PBEsol predicts that Hf3TiO8 in I-42m has a static dielectric constant of 47.6. LDA+U gives 3R-CuInO2(11-20) surface (t_film = 6.7 Å) an ionization potential of 5.38 eV. r²SCAN gives ordered Ge0.875Si0.125 in R3m, no. 160 a lattice constant a of 3.989 Å and a lattice constant c of 39.05 Å. PBE predicts that rocksalt TiN(001) surface in Fm-3m, no. 225 (t_film = 4.2 Å) (remark: doubtful: it includes the strain energy of another functional's geometry) has a surface energy of 1.27 J/m².